DFT results

Formula, System, Functional, Remark, "Barrier to permeation (highest point of the easiest path through the glass, relative to the free gas) [eV]", "Barrier to diffusion (highest point of the easiest path through the glass, relative to the lowest site) [eV]"
densified amorphous SiO₂ network, "one CH4 molecule, bottleneck of one cell, ring = 8 Si + 8 O, d(bottleneck center–nearest atom) = 1.65 Å in the unperturbed host, guest–host d_min = 1.94 Å for H···O", r2SCAN on r2SCAN+rVV10 geometries, not checked against measurements; the glass is a bond-switching model, 2.81, 2.66